Calculated properties

Task: estimate the HSE06+D3(BJ) result for Pt3Nb2S4Se6 in P3m1, trigonal (at the lattice parameters of V2Pt3S4Se6).
Answer: computed bandgap energy 0.00 eV